Ir in place of one Ti atom 2.8 Å below the Si/Ti-terminated C54-TiSi2(131) surface, axes a < b < c
functional: rev-vdW-DF2
h_Ir above the clean-surface top atomic plane: -3.04 Å
Ir displacement from the ideal lattice site: 0.23 Å
nearest Ir–Si separation: 2.49 Å
Bader charge on Ir: -1.28 e
maximum relaxation distance of any host atom: 0.47 Å

Ir replacing one Rh atom at a depth of 0.8 Å in Si-terminated RhSi(011) (MnP structure), b < a < c setting
functional: rev-vdW-DF2
h_Ir above the clean-surface top atomic plane: -0.78 Å
Ir displacement from the ideal lattice site: 0.01 Å
nearest Ir–Si separation: 2.39 Å
nearest Ir–Rh separation: 2.81 Å
Bader charge on Ir: -1.23 e
maximum relaxation distance of any host atom: 0.02 Å